Crystal  Space group  System  Theory  Remark  Result
Sr₃VSi₂O₈  P-3m1  neutral Sr monovacancy (v_Sr) (23-fold site), 42-atom cell  DFT-r2SCAN  doubtful: the cell's symmetry or starting geometry may have kept it from a lower structure  calculated largest energy gap near the Fermi level 2.061 eV; calculated energy gap between occupied and unoccupied states 0.000 eV
Nb₃In  P4/mmm  neutral In monovacancy (V_In), 32-atom cell  r2SCAN+D3(BJ)  -  density of electronic states g(E) within roughly 0.4 eV on either side of the Fermi level 0.639 states/eV per atom
Sn₃Pt₂S₁₀  C2/m  2D sheet, 1 layer  rVV10  -  cleavage energy 0.36 J/m^2
IrBi₃O₇  Cmcm  Cl on the O site (Cl_O) (site 2 of 4), 1 in 28  AM05  -  density of electronic states g(E) within roughly 0.4 eV on either side of the Fermi level 0.346 states/eV per atom
In₃GaAl₄SbAs₇  Pm  -  DFT-r2SCAN  -  conduction-band effective mass 0.08 m_e
YScTa₂O₈  P2  neutral H interstitial defect (Hᵢ), 24-atom cell, from the pure elements  DFT (LDA)  doubtful: it includes the strain energy of another functional's geometry  energy of formation 1.43 eV
RbCaCO₃F(11-20) surface  P-6m2  5.1 Å film  HSE12  -  electron affinity (EA) 1.18 eV
MgCd₃S₂Se₂  Amm2  Te on the Se site (Te_Se), 1 in 8  DFT-HSE06  -  calculated largest energy gap near the Fermi level 1.931 eV; calculated energy gap between occupied and unoccupied states 1.931 eV